DFT results

Compound & Space group & System & Theory & Remark & Distance from Sb to Si (the 2 nearest Si) [Å] & Stretching force constant between Sb and Si (the 2 nearest Si) [eV/Å²] & Distance from Sb to Si (the 3rd nearest Si) [Å] & Stretching force constant between Sb and Si (the 3rd nearest Si) [eV/Å²] & Distance from Sb to Si (the 4th nearest Si) [Å] & Stretching force constant between Sb and Si (the 4th nearest Si) [eV/Å²] \\
\hline
4H-SiC & P63mc & Sb on C's site, 4H polytype, hexagonal (h) C site, neutral, 1 unpaired electron & HSE06 & from a small supercell, whose images affect the defect strongly & 2.29 & 18.9 & 2.31 & 17.3 & 2.33 & 15.6 \\